Relaxed structures from a DFT study of Ir on Zn's site in MgZn3Se4 (P-43m)

They can include metastable forms and reference structures, such as a clean host or a free molecule. Learned potentials proposed many of the starting structures, and made any amorphous part.

A periodic cell (IrMg6Se24Zn17, charge +1, atomic moments summing to 1.6 μB), relaxed in r2SCAN with forces of up to 0.19 eV/Å left:
48
Lattice="-5.7376 -5.7376 5.7376 -5.7376 5.7376 5.7376 -5.7376 0 -11.4751" pbc="T T T"
Se -7.203 -1.443 -9.982
Se -9.975 -1.439 -7.231
Se -7.265 1.598 -7.169
Zn -8.505 -2.798 -5.832
Mg -5.705 0.059 -5.764
Zn -8.714 2.934 -5.641
Se -9.953 -4.141 -4.307
Se -7.153 -1.448 -4.306
Se -10.035 1.421 -4.244
Ir -11.478 -2.857 -2.866
Zn -8.571 -0.038 -2.904
Zn -2.87 -0.029 -2.871
Zn -11.478 2.868 -2.867
Zn -5.763 2.861 -2.872
Se -7.158 -4.255 -1.463
Se -4.254 -1.484 -1.462
Se -12.922 1.424 -1.49
Se -7.234 1.448 -1.483
Se -10.014 4.295 -1.491
Se -9.952 -1.578 -1.436
Mg -11.481 -0.042 0.003
Mg -5.748 -0.015 -0.022
Zn -8.62 2.866 -0.02
Zn -8.511 -2.937 0.087
Se -9.998 1.443 1.441
Se -10.003 -4.264 1.492
Se -7.182 -1.463 1.491
Se -12.982 -1.441 1.495
Se -4.316 1.48 1.46
Se -7.222 4.251 1.463
Zn -2.887 0.052 2.826
Zn -11.432 2.867 2.845
Zn -5.713 -2.875 2.868
Zn -8.608 -0.008 2.87
Zn -14.328 0.053 2.912
Zn -5.778 2.864 2.889
Se -7.208 -4.268 4.241
Se -10.034 -1.465 4.247
Se -7.215 1.442 4.297
Se -4.325 4.286 4.307
Zn -8.698 -2.945 5.643
Mg -5.74 -0.045 5.739
Mg -5.773 -5.68 5.765
Mg -11.468 -0.016 5.76
Zn -8.595 2.865 5.755
Se -7.27 -1.585 7.179
Se -9.981 1.448 7.221
Zn -8.644 -0.039 8.643

A periodic cell (IrMg6Se24Zn17, charge +3), relaxed in r2SCAN with forces of up to 0.10 eV/Å left:
48
Lattice="-5.7376 -5.7376 5.7376 -5.7376 5.7376 5.7376 -5.7376 0 -11.4751" pbc="T T T"
Se -7.205 1.562 -7.275
Zn -8.536 -2.729 -5.805
Mg -11.444 0.038 -5.765
Mg -5.676 0.016 -5.718
Zn -8.699 3.014 -5.648
Se -7.185 -1.444 -4.272
Se -10.013 1.484 -4.271
Se -10.048 -4.163 -4.169
Se -12.934 -1.536 -4.19
Zn -8.511 0.097 -2.969
Zn -2.884 -0.02 -2.859
Zn -11.491 2.888 -2.854
Ir -11.491 -2.835 -2.848
Zn -14.44 0.085 -2.758
Zn -5.745 2.882 -2.819
Se -7.176 -4.246 -1.474
Se -10.034 -1.535 -1.533
Se -4.264 -1.464 -1.455
Se -7.235 1.474 -1.453
Se -12.957 1.481 -1.438
Se -10.029 4.254 -1.447
Mg -5.752 -0.01 -0.014
Mg -0.082 0.013 0
Zn -8.609 2.869 0.034
Zn -8.504 -2.999 0.113
Mg -11.522 0.037 0.052
Se -10.03 -4.244 1.509
Se -7.223 -1.46 1.466
Se -12.963 -1.435 1.512
Se -9.998 1.453 1.47
Se -4.316 1.492 1.488
Se -7.229 4.277 1.479
Zn -2.955 -0.07 2.731
Zn -5.74 -2.875 2.834
Zn -8.612 -0.009 2.876
Zn -11.422 2.884 2.866
Zn -5.808 2.883 2.888
Zn -14.301 -0.05 3.025
Se -7.199 -4.253 4.243
Se -10.002 -1.452 4.295
Se -4.279 -1.447 4.254
Se -7.225 1.447 4.283
Se -4.31 4.297 4.289
Zn -8.719 -3.005 5.633
Zn -8.611 2.862 5.716
Mg -11.482 -0.008 5.771
Se -9.985 1.466 7.202
Se -7.207 4.255 7.207

A periodic cell (IrMg6Se24Zn17, charge +3, atomic moments summing to 1.5 μB), relaxed in r2SCAN:
48
Lattice="-5.7376 -5.7376 5.7376 -5.7376 5.7376 5.7376 -5.7376 0 -11.4751" pbc="T T T"
Se -7.211 -1.461 -9.991
Se -7.297 1.614 -7.299
Zn -8.501 -2.738 -5.82
Mg -5.694 0.06 -5.769
Mg -11.478 -0.019 -5.718
Zn -8.736 2.991 -5.637
Se -7.156 -1.426 -4.291
Se -10.037 1.462 -4.26
Se -9.926 -4.125 -4.145
Se -13.034 -1.56 -4.135
Zn -8.513 0.08 -2.964
Ir -11.488 -2.853 -2.867
Zn -2.87 -0.006 -2.857
Zn -11.489 2.885 -2.857
Zn -5.74 2.873 -2.831
Se -9.955 -1.567 -1.576
Se -7.157 -4.234 -1.478
Se -4.251 -1.463 -1.462
Se -7.232 1.479 -1.462
Se -10.022 4.277 -1.467
Se -12.938 1.467 -1.449
Mg -11.494 -0.018 0.002
Mg -5.755 -0.011 -0.024
Zn -8.617 2.873 0.015
Zn -8.502 -2.987 0.104
Se -9.994 1.438 1.447
Se -10.025 -4.249 1.494
Se -12.952 -1.46 1.483
Se -7.218 -1.454 1.469
Se -4.333 1.498 1.5
Se -7.235 4.269 1.484
Zn -5.747 -2.87 2.841
Zn -2.977 -0.058 2.758
Zn -11.403 2.879 2.845
Zn -8.615 -0.013 2.878
Zn -5.824 2.87 2.913
Zn -14.244 -0.062 3.001
Se -7.203 -4.24 4.267
Se -10.015 -1.453 4.287
Se -4.283 -1.456 4.271
Se -7.235 1.432 4.308
Se -4.342 4.312 4.311
Zn -8.734 -2.984 5.653
Zn -8.606 2.868 5.735
Mg -5.798 -5.675 5.788
Mg -11.481 -0.01 5.778
Se -9.998 1.479 7.209
Zn -8.724 0.092 8.723

A periodic cell (IrMg6Se24Zn17, charge -1, atomic moments summing to 1.5 μB), relaxed in r2SCAN with forces of up to 0.19 eV/Å left:
48
Lattice="-5.7376 -5.7376 5.7376 -5.7376 5.7376 5.7376 -5.7376 0 -11.4751" pbc="T T T"
Se -7.221 -1.421 -9.978
Se -7.396 1.498 -7.087
Zn -8.482 -2.826 -5.815
Mg -5.732 0.103 -5.804
Mg -11.486 -5.636 -5.67
Mg -11.514 -0.06 -5.669
Zn -8.73 2.91 -5.665
Se -9.809 -4.249 -4.399
Se -7.141 -1.42 -4.3
Se -12.912 -1.562 -4.189
Se -10.053 1.448 -4.227
Ir -11.47 -3.254 -2.879
Zn -14.326 -0.066 -2.88
Zn -8.628 -0.064 -2.859
Zn -2.87 -0.005 -2.868
Zn -11.475 2.886 -2.869
Zn -5.736 2.858 -2.887
Se -7.176 -4.246 -1.458
Se -10.045 -1.561 -1.549
Se -4.265 -1.474 -1.464
Se -12.899 1.446 -1.514
Se -7.219 1.467 -1.486
Se -9.995 4.318 -1.495
Mg -11.444 -0.061 -0.065
Zn -8.613 -2.809 -0.035
Mg -5.747 0.012 -0.009
Zn -8.623 2.877 -0.029
Se -10.007 1.455 1.44
Se -9.974 -4.25 1.462
Se -12.926 -1.474 1.459
Se -7.198 -1.456 1.477
Se -4.3 1.489 1.461
Se -7.215 4.262 1.465
Zn -14.293 0.036 2.834
Zn -11.471 2.871 2.84
Zn -5.741 -2.877 2.885
Zn -8.611 0.005 2.872
Zn -2.92 0.035 2.909
Zn -5.743 2.873 2.896
Se -7.241 -4.247 4.276
Se -10.023 -1.458 4.265
Se -4.292 -1.472 4.283
Se -7.208 1.457 4.297
Se -4.34 4.318 4.301
Zn -8.604 -2.81 5.772
Mg -11.47 0.013 5.751
Zn -8.593 2.88 5.766
Se -9.996 1.469 7.225

A periodic cell (IrMg6Se24Zn17, charge -3), relaxed in r2SCAN with forces of up to 0.16 eV/Å left:
48
Lattice="-5.7376 -5.7376 5.7376 -5.7376 5.7376 5.7376 -5.7376 0 -11.4751" pbc="T T T"
Zn -8.605 0.078 -8.454
Se -7.151 1.615 -7.276
Se -10.031 -1.416 -7.074
Mg -5.774 0.082 -5.835
Zn -8.595 2.823 -5.774
Zn -8.634 -2.91 -5.667
Mg -11.462 -5.659 -5.617
Mg -11.08 -0.6 -4.851
Se -7.13 -1.441 -4.309
Se -10.081 -4.131 -4.179
Se -9.937 1.545 -4.179
Ir -11.484 -2.19 -2.864
Zn -2.872 -0.006 -2.861
Zn -11.493 2.906 -2.855
Zn -8.456 0.056 -2.822
Se -4.269 -1.492 -1.479
Se -13.043 1.547 -1.534
Se -7.082 1.58 -1.46
Se -9.979 4.314 -1.485
Se -9.632 -1.464 -1.412
Mg -11.905 -0.608 -0.879
Zn -8.461 -2.922 0.035
Mg -5.76 -0.037 0.002
Zn -8.659 2.835 0.02
Se -10.068 1.375 1.34
Se -9.985 -4.275 1.449
Se -12.938 -1.41 1.36
Se -1.523 -1.422 1.511
Se -4.362 1.411 1.525
Se -7.218 4.244 1.494
Se -7.195 -1.432 1.554
Zn -11.462 -2.764 2.749
Zn -14.372 0.073 2.746
Zn -11.403 2.806 2.766
Zn -8.612 0.157 2.878
Zn -5.765 -2.772 2.999
Zn -5.816 2.813 2.986
Se -10.034 -1.428 4.197
Se -12.867 1.411 4.227
Se -7.244 -4.273 4.309
Se -4.361 4.296 4.339
Se -7.154 1.383 4.414
Zn -8.772 -2.918 5.716
Zn -8.569 2.835 5.734
Mg -11.468 -0.037 5.751
Se -7.606 -1.467 7.173
Se -10.144 1.577 7.214
Zn -8.778 0.052 8.585

A periodic cell (IrMg6Se24Zn17, charge -2, atomic moments summing to 0.8 μB), relaxed in r2SCAN with forces of up to 0.20 eV/Å left:
48
Lattice="-5.7376 -5.7376 5.7376 -5.7376 5.7376 5.7376 -5.7376 0 -11.4751" pbc="T T T"
Se -7.232 -1.449 -9.968
Zn -8.582 0.066 -8.504
Se -7.147 1.609 -7.317
Se -9.975 -1.481 -7.173
Mg -5.813 0.081 -5.826
Zn -8.581 2.837 -5.825
Zn -8.584 -2.944 -5.742
Mg -11.494 -5.656 -5.636
Mg -11.107 -0.551 -5.076
Se -7.169 -1.455 -4.305
Se -10.064 -4.122 -4.223
Se -9.931 1.532 -4.24
Ir -11.442 -2.264 -3.135
Zn -8.55 0.023 -2.852
Zn -2.899 -0.016 -2.874
Zn -11.469 2.868 -2.88
Se -7.187 -4.281 -1.468
Se -9.85 -1.454 -1.454
Se -4.268 -1.498 -1.458
Se -12.925 1.427 -1.509
Se -7.145 1.523 -1.463
Se -10.013 4.303 -1.476
Mg -11.424 -0.054 -0.078
Zn -8.583 -2.875 0.021
Mg -5.775 -0.047 0.008
Zn -8.623 2.879 -0.017
Se -12.983 -1.415 1.407
Se -10.032 -4.281 1.458
Se -7.228 -1.462 1.525
Se -4.374 1.404 1.52
Se -9.992 1.457 1.461
Se -7.22 4.248 1.492
Zn -11.515 -2.806 2.781
Zn -14.404 0.086 2.802
Zn -11.477 2.863 2.844
Zn -5.768 -2.828 2.944
Zn -8.554 0.068 2.956
Zn -5.814 2.815 2.976
Se -10.086 -1.44 4.199
Se -7.267 -4.281 4.285
Se -4.358 4.301 4.331
Se -7.115 1.366 4.426
Zn -8.835 -2.971 5.673
Zn -8.553 2.821 5.74
Mg -11.481 -0.008 5.764
Se -7.616 -1.443 7.029
Se -10.078 1.528 7.23
Zn -8.71 -0.014 8.618

A periodic cell (IrMg6Se24Zn17, atomic moments summing to 2.4 μB), relaxed in r2SCAN with forces of up to 0.18 eV/Å left:
48
Lattice="-5.7376 -5.7376 5.7376 -5.7376 5.7376 5.7376 -5.7376 0 -11.4751" pbc="T T T"
Se -7.247 1.451 -7.186
Zn -8.587 -2.863 -5.748
Mg -11.477 0.001 -5.733
Mg -5.72 0.007 -5.748
Zn -8.63 2.875 -5.729
Se -9.969 -4.287 -4.289
Se -7.193 -1.462 -4.277
Se -10.01 1.463 -4.265
Ir -11.477 -2.867 -2.869
Zn -8.585 0.008 -2.88
Zn -2.87 -0.007 -2.869
Zn -11.476 2.862 -2.87
Se -7.194 -4.267 -1.47
Se -4.268 -1.473 -1.47
Se -9.968 -1.448 -1.453
Se -12.943 1.463 -1.474
Se -7.198 1.475 -1.47
Se -10.002 4.265 -1.478
Zn -8.586 -2.875 0.006
Mg -11.477 0.001 -0.003
Mg -5.74 -0.003 -0.003
Mg -0.022 0.008 0.011
Zn -8.605 2.866 -0.004
Se -9.997 -4.265 1.467
Se -12.94 -1.474 1.461
Se -7.202 -1.468 1.475
Se -1.477 -1.471 1.479
Se -9.999 1.465 1.466
Se -4.282 1.47 1.469
Se -7.209 4.263 1.472
Zn -11.471 -2.872 2.859
Zn -5.743 -2.872 2.878
Zn -14.323 -0.01 2.872
Zn -8.607 -0.009 2.869
Zn -2.892 -0.011 2.866
Zn -11.469 2.865 2.86
Zn -5.744 2.865 2.877
Se -7.218 -4.265 4.27
Se -10.016 -1.467 4.264
Se -4.276 -1.473 4.278
Se -7.215 1.465 4.271
Se -4.287 4.277 4.279
Zn -8.629 -2.874 5.73
Mg -11.478 -0.003 5.743
Zn -8.608 2.865 5.74
Se -7.25 -1.448 7.192
Se -10.018 1.476 7.208
Zn -8.632 0.008 8.617

A periodic cell (IrMg6Se24Zn17, charge +2, atomic moments summing to 0.8 μB), relaxed in r2SCAN with forces of up to 0.14 eV/Å left:
48
Lattice="-5.7376 -5.7376 5.7376 -5.7376 5.7376 5.7376 -5.7376 0 -11.4751" pbc="T T T"
Se -7.208 -1.469 -9.994
Se -7.282 1.566 -7.277
Se -10.005 -1.473 -7.203
Zn -8.498 -2.782 -5.805
Mg -5.686 0.056 -5.796
Mg -11.475 -0.037 -5.721
Zn -8.714 2.952 -5.679
Se -7.131 -1.439 -4.32
Se -10.021 1.446 -4.276
Se -9.926 -4.176 -4.203
Se -13.004 -1.555 -4.166
Zn -8.502 0.046 -2.98
Ir -11.477 -2.886 -2.877
Zn -2.867 -0.011 -2.875
Zn -11.471 2.871 -2.874
Zn -5.732 2.861 -2.853
Zn -14.444 0.052 -2.767
Se -9.952 -1.564 -1.578
Se -4.25 -1.478 -1.482
Se -12.925 1.452 -1.469
Se -7.224 1.464 -1.48
Se -10.002 4.269 -1.487
Zn -8.503 -2.99 0.048
Mg -11.476 -0.039 -0.025
Mg -5.753 -0.029 -0.037
Zn -8.606 2.866 0.003
Se -9.988 1.42 1.422
Se -10.009 -4.258 1.469
Se -12.945 -1.475 1.46
Se -7.218 -1.475 1.454
Se -4.343 1.467 1.478
Se -7.22 4.258 1.473
Zn -5.74 -2.875 2.845
Zn -2.961 -0.048 2.771
Zn -11.399 2.862 2.821
Zn -8.604 -0.01 2.865
Zn -5.803 2.863 2.903
Zn -14.243 -0.05 2.965
Se -7.201 -4.257 4.259
Se -9.993 -1.475 4.276
Se -7.218 1.425 4.304
Se -12.862 1.47 4.251
Se -4.341 4.301 4.312
Zn -8.704 -2.988 5.68
Zn -8.603 2.866 5.726
Mg -5.788 -5.683 5.788
Mg -11.457 -0.027 5.768
Se -9.989 1.467 7.209

A periodic cell (IrMg6Se24Zn17, charge -2, atomic moments summing to 0.8 μB), relaxed in r2SCAN with forces of up to 0.16 eV/Å left:
48
Lattice="-5.7376 -5.7376 5.7376 -5.7376 5.7376 5.7376 -5.7376 0 -11.4751" pbc="T T T"
Se -7.206 -1.395 -9.981
Zn -8.556 0.145 -8.545
Se -7.094 1.689 -7.336
Se -9.93 -1.424 -7.187
Zn -8.525 -2.949 -5.789
Mg -5.807 0.132 -5.803
Zn -8.538 2.921 -5.833
Mg -11.45 -5.636 -5.671
Mg -11.442 -0.05 -5.63
Se -9.975 1.589 -4.356
Se -7.198 -1.449 -4.344
Se -10.029 -4.103 -4.245
Se -4.314 1.445 -4.182
Zn -9.411 -0.707 -3.515
Ir -11.271 -2.228 -2.989
Zn -5.78 -2.822 -2.861
Zn -11.433 2.903 -2.901
Zn -2.902 -0.017 -2.827
Zn -5.851 2.89 -2.822
Se -12.882 1.424 -1.552
Se -7.29 1.488 -1.513
Se -10.032 4.345 -1.466
Se -7.203 -4.256 -1.441
Se -4.309 -1.447 -1.415
Se -9.766 -1.453 -1.159
Zn -8.575 2.896 -0.052
Mg -11.434 -0.016 -0.009
Mg -5.854 0.076 -0.03
Zn -8.533 -2.953 0.189
Se -12.977 -1.388 1.465
Se -10.017 1.542 1.482
Se -4.339 1.478 1.474
Se -7.224 4.303 1.488
Se -7.165 -1.427 1.57
Zn -14.411 0.099 2.824
Zn -5.7 -2.804 2.947
Zn -8.616 0.073 2.885
Zn -5.76 2.904 2.902
Se -10.063 -1.415 4.219
Se -7.223 -4.255 4.274
Se -7.194 1.493 4.32
Zn -8.736 -2.887 5.667
Mg -11.476 0.022 5.756
Zn -8.589 2.921 5.767
Se -7.379 -1.457 7.038
Se -10.029 1.53 7.217
Zn -8.617 -0.014 8.542
Se -10.04 -1.385 10.004

A periodic cell (IrMg6Se24Zn17, charge -3), relaxed in r2SCAN with forces of up to 0.15 eV/Å left:
48
Lattice="-5.7376 -5.7376 5.7376 -5.7376 5.7376 5.7376 -5.7376 0 -11.4751" pbc="T T T"
Zn -8.524 0.186 -8.522
Se -7.069 1.713 -7.278
Se -9.949 -1.351 -7.141
Mg -5.793 0.108 -5.784
Zn -8.543 2.918 -5.787
Zn -8.592 -2.889 -5.692
Mg -11.388 -5.634 -5.649
Mg -11.515 0.017 -5.636
Se -7.218 -1.404 -4.3
Se -10.029 1.623 -4.347
Se -10.034 -4.114 -4.182
Se -4.271 1.417 -4.173
Zn -9.491 -0.652 -3.439
Zn -11.474 2.943 -2.888
Zn -2.865 -0.026 -2.798
Zn -5.791 2.913 -2.83
Ir -11.336 -2.082 -2.722
Se -7.242 1.53 -1.515
Se -12.993 1.57 -1.544
Se -10.015 4.345 -1.475
Se -4.322 -1.463 -1.447
Se -9.511 -1.464 -1.091
Mg -11.712 -0.451 -0.668
Mg -5.847 0.065 -0.043
Zn -8.639 2.823 -0.029
Zn -8.43 -3.065 0.195
Se -10.139 1.438 1.338
Se -12.91 -1.402 1.427
Se -1.488 -1.367 1.473
Se -4.325 1.48 1.479
Se -7.234 4.279 1.482
Se -7.134 -1.424 1.592
Zn -14.37 0.064 2.771
Zn -8.691 0.106 2.779
Zn -11.495 2.858 2.787
Zn -5.758 2.906 2.901
Zn -5.686 -2.756 2.996
Se -9.986 -1.428 4.237
Se -7.185 -4.253 4.306
Se -12.869 1.399 4.264
Se -7.248 1.503 4.279
Zn -8.641 -2.851 5.748
Mg -11.444 -0.03 5.759
Zn -8.616 2.932 5.757
Se -7.334 -1.416 7.168
Se -10.073 1.563 7.212
Zn -8.638 0.059 8.552
Se -10.032 -1.391 10

A periodic cell (IrMg12Se48Zn35, charge +1, atomic moments summing to 1.6 μB), relaxed in r2SCAN:
96
Lattice="5.7376 11.4751 5.7376 5.7376 5.7376 -11.4751 -5.7376 11.4751 -5.7376" pbc="T T T"
Zn -0.007 14.355 -14.349
Zn 2.882 17.254 -14.318
Se 1.459 15.775 -12.955
Se 4.259 12.93 -12.934
Se 4.252 24.407 -12.938
Mg 5.726 5.777 -11.479
Zn 2.86 14.353 -11.487
Mg 0.011 17.25 -11.479
Zn 2.949 20.01 -11.389
Se 4.224 9.885 -10.029
Se 1.476 12.93 -10.019
Se 7.195 12.911 -9.999
Se 4.269 15.731 -10.011
Se -1.471 15.764 -10.038
Se 1.47 18.674 -9.978
Se 4.284 21.494 -9.993
Se 7.196 24.429 -10.007
Ir 5.734 8.597 -8.608
Zn 2.844 11.455 -8.59
Zn 5.733 14.333 -8.609
Zn 0.009 14.358 -8.636
Zn 2.879 17.186 -8.601
Zn -0.005 20.075 -8.58
Zn 5.731 20.059 -8.612
Zn 2.861 22.949 -8.607
Se 4.216 7.329 -7.181
Se 7.243 9.883 -7.186
Se 1.43 10.019 -7.207
Se -1.462 12.946 -7.24
Se 4.277 12.906 -7.22
Se 1.478 15.725 -7.21
Se 7.205 15.74 -7.216
Se 4.262 18.673 -7.209
Se 1.471 21.481 -7.207
Se 7.184 21.491 -7.23
Se 4.269 24.424 -7.218
Zn -2.787 14.436 -5.836
Mg 5.717 17.189 -5.752
Zn 8.513 20.008 -5.828
Zn 2.779 8.698 -5.652
Mg 5.729 11.448 -5.735
Mg -0.018 11.5 -5.728
Zn 2.875 14.319 -5.747
Zn 8.611 14.366 -5.733
Mg 0.03 17.22 -5.746
Zn 2.87 20.079 -5.744
Mg 5.724 22.951 -5.743
Se 1.435 7.211 -4.263
Se -1.502 10.034 -4.27
Se 1.481 12.931 -4.263
Se 7.212 12.936 -4.291
Se -4.222 13.072 -4.302
Se -1.439 15.748 -4.273
Se 4.261 15.727 -4.277
Se 10.011 15.783 -4.266
Se 1.474 18.689 -4.264
Se 7.165 18.682 -4.283
Se 4.254 21.491 -4.271
Se 4.272 10.013 -4.241
Zn 2.868 5.75 -2.888
Zn -0.034 8.621 -2.857
Zn 0.031 14.343 -2.869
Zn 5.742 14.339 -2.885
Zn -2.852 17.193 -2.891
Zn 2.865 17.203 -2.877
Zn 8.581 17.242 -2.902
Zn -0.012 20.078 -2.874
Zn 5.702 20.086 -2.872
Zn 2.846 22.953 -2.881
Zn 2.875 11.483 -2.838
Se 1.458 4.287 -1.501
Se 4.265 7.188 -1.464
Se 1.469 9.991 -1.468
Se -1.433 12.944 -1.458
Se 4.285 12.953 -1.462
Se 1.475 15.746 -1.469
Se 7.219 15.763 -1.484
Se 4.251 18.686 -1.471
Se 1.449 21.5 -1.46
Mg 0 5.713 -0.001
Zn 2.861 8.583 0
Mg 0.016 11.452 0.01
Mg 5.732 11.462 0
Zn 2.869 14.341 -0.007
Zn 8.603 14.342 -0.014
Mg 0.007 17.212 -0.004
Mg 5.725 17.215 -0.015
Zn 2.852 20.087 -0.008
Se 4.258 9.99 1.461
Se 1.471 12.943 1.461
Se 7.197 12.949 1.451
Se 4.262 15.751 1.458
Zn 2.866 11.461 2.849
Zn 5.73 14.349 2.841
Zn 2.862 17.215 2.852
Se 4.263 12.941 4.241

A periodic cell (IrMg12Se48Zn35, charge +3), relaxed in r2SCAN:
96
Lattice="5.7376 11.4751 5.7376 5.7376 5.7376 -11.4751 -5.7376 11.4751 -5.7376" pbc="T T T"
Se 1.452 18.764 -15.687
Zn 2.941 17.13 -14.231
Se 4.264 12.931 -12.941
Se 1.452 15.716 -12.937
Se 4.274 24.409 -12.934
Zn 2.884 14.338 -11.459
Mg 0.04 17.187 -11.451
Zn 2.965 19.962 -11.373
Se 1.466 12.931 -10.009
Se 7.193 12.973 -10.011
Se 4.274 15.75 -10.016
Se -1.483 15.752 -10.028
Se 1.451 18.676 -9.99
Se 4.269 21.494 -10.018
Se 4.31 9.92 -9.919
Ir 5.745 8.59 -8.592
Zn -0.002 14.377 -8.61
Zn 5.743 14.389 -8.599
Zn 2.883 17.197 -8.604
Zn 0.014 20.089 -8.562
Zn 5.737 20.062 -8.616
Zn 2.857 22.94 -8.606
Zn 5.735 25.778 -8.611
Zn 2.787 11.565 -8.488
Se 4.274 7.282 -7.27
Se 7.184 9.94 -7.289
Se 1.432 10.015 -7.205
Se -1.486 12.952 -7.213
Se 4.285 12.967 -7.205
Se 1.476 15.741 -7.213
Se 7.221 15.762 -7.21
Se 4.263 18.688 -7.22
Se 1.477 21.484 -7.199
Se 7.213 21.492 -7.207
Se 4.272 24.403 -7.218
Zn 8.505 19.948 -5.851
Zn 8.596 14.342 -5.762
Zn -2.785 14.481 -5.838
Mg 5.71 17.201 -5.767
Mg 11.428 17.191 -5.767
Zn 2.879 25.798 -5.758
Mg -0.025 11.508 -5.713
Mg 5.692 11.506 -5.711
Zn 2.863 14.36 -5.722
Mg 0.042 17.239 -5.745
Zn 2.87 20.077 -5.744
Mg 5.724 22.937 -5.739
Zn 2.779 8.738 -5.638
Se 1.467 7.207 -4.278
Se -1.49 10.009 -4.274
Se 1.484 12.939 -4.272
Se 7.223 12.931 -4.293
Se -1.433 15.743 -4.267
Se 4.275 15.746 -4.271
Se 10.021 15.726 -4.276
Se 1.477 18.699 -4.256
Se 7.169 18.693 -4.269
Se 4.25 21.495 -4.27
Se 4.289 10.011 -4.244
Zn 8.522 17.134 -2.991
Zn -2.772 17.321 -2.993
Zn 2.892 5.765 -2.874
Zn 5.742 14.339 -2.898
Zn 0.065 14.351 -2.862
Zn 2.868 17.213 -2.881
Zn 0.01 20.099 -2.869
Zn 5.675 20.095 -2.872
Zn 2.846 22.958 -2.887
Zn 0.002 8.626 -2.849
Zn 2.886 11.508 -2.844
Se 1.451 4.285 -1.505
Se 4.276 7.205 -1.462
Se 1.484 10.012 -1.479
Se -1.437 12.945 -1.475
Se 4.301 12.956 -1.472
Se 1.498 15.743 -1.469
Se 7.224 15.749 -1.478
Se 4.258 18.685 -1.471
Se 1.472 21.498 -1.451
Mg 0.047 5.772 -0.027
Zn 2.885 8.622 -0.017
Mg 0.039 11.467 0.018
Mg 5.743 11.47 -0.001
Zn 2.885 14.333 -0.008
Mg 0.025 17.197 -0.011
Mg 5.733 17.217 -0.025
Zn 2.852 20.063 -0.007
Se 4.276 15.754 1.446
Se 4.277 10 1.466
Se 1.485 12.953 1.469
Se 7.209 12.953 1.453
Se 1.47 18.671 1.468
Zn 2.875 11.464 2.839
Zn 5.734 14.351 2.812
Zn 2.88 17.201 2.845
Se 4.293 12.945 4.241

A periodic cell (IrMg12Se48Zn35, charge -1, atomic moments summing to 1.5 μB), relaxed in r2SCAN:
96
Lattice="5.7376 11.4751 5.7376 5.7376 5.7376 -11.4751 -5.7376 11.4751 -5.7376" pbc="T T T"
Zn 2.856 11.488 -14.319
Zn 0 14.389 -14.332
Zn 2.835 22.901 -14.294
Se 1.483 15.788 -12.957
Se 4.268 12.921 -12.896
Se 4.263 24.434 -12.934
Mg -0.005 11.491 -11.478
Zn 2.855 14.357 -11.491
Mg 5.747 17.222 -11.464
Mg -0.015 17.291 -11.54
Zn 2.839 20.132 -11.522
Mg 5.734 22.974 -11.464
Mg 5.753 5.816 -11.41
Zn 2.89 8.649 -11.433
Mg 5.716 11.402 -11.404
Se 1.496 12.935 -10.027
Se 4.272 15.743 -10.011
Se -1.441 15.776 -10.03
Se 1.475 18.696 -10.022
Se 7.213 18.692 -9.994
Se 4.263 21.496 -10.011
Se 7.203 24.442 -9.991
Se 4.329 9.894 -9.927
Zn 2.919 11.414 -8.653
Zn 0.036 14.356 -8.667
Zn 2.839 5.785 -8.562
Ir 5.743 8.204 -8.61
Zn -0.007 8.619 -8.599
Zn -2.877 11.482 -8.602
Zn 5.736 14.326 -8.61
Zn 2.863 17.221 -8.627
Zn 8.616 17.217 -8.586
Zn 5.73 20.099 -8.609
Zn 2.863 22.968 -8.619
Se 7.15 9.904 -7.296
Se -1.408 12.951 -7.275
Se 1.442 10.041 -7.209
Se 4.272 12.926 -7.214
Se 1.48 15.747 -7.221
Se 7.203 15.742 -7.205
Se 4.263 18.684 -7.213
Se 10.005 18.699 -7.194
Se 1.465 21.494 -7.213
Se 7.195 21.486 -7.2
Se 4.265 24.441 -7.208
Se 4.088 7.244 -7.076
Mg 5.765 11.404 -5.806
Zn 2.878 14.329 -5.756
Zn -2.752 14.394 -5.817
Zn 2.877 2.898 -5.729
Zn -2.873 8.626 -5.73
Zn 2.762 8.658 -5.655
Mg -0.015 11.492 -5.735
Zn 8.62 14.368 -5.713
Mg 0.028 17.233 -5.744
Mg 5.734 17.216 -5.739
Zn 2.871 20.093 -5.746
Se -4.073 12.973 -4.398
Se -1.446 9.992 -4.256
Se 4.259 10.03 -4.26
Se 7.188 12.932 -4.298
Se 1.468 12.953 -4.267
Se 4.261 15.742 -4.273
Se -1.43 15.784 -4.267
Se 1.474 18.707 -4.264
Se 7.181 18.696 -4.274
Se 4.262 21.495 -4.272
Se 1.415 7.197 -4.216
Se 9.998 15.791 -4.241
Zn 2.873 5.74 -2.881
Zn 5.736 8.61 -2.89
Zn -2.832 11.52 -2.893
Zn 2.865 11.482 -2.858
Zn 5.737 14.333 -2.878
Zn 0.008 14.365 -2.862
Zn 2.868 17.222 -2.872
Zn 0.01 2.889 -2.844
Zn -0.028 8.588 -2.82
Zn 0.004 20.105 -2.842
Se 1.486 4.294 -1.468
Se 4.279 7.211 -1.477
Se 1.467 10.004 -1.457
Se -1.44 12.963 -1.453
Se 4.262 12.952 -1.458
Se 7.179 15.732 -1.464
Se 1.476 15.765 -1.454
Se 4.261 18.69 -1.463
Se 1.457 21.511 -1.445
Zn 2.863 8.589 0.005
Mg 5.739 11.484 0.009
Zn 2.875 14.364 0.016
Mg 5.727 17.216 0.005
Se 1.473 7.19 1.472
Se 4.266 10.008 1.472
Se 7.205 12.962 1.473
Se 4.263 15.761 1.492
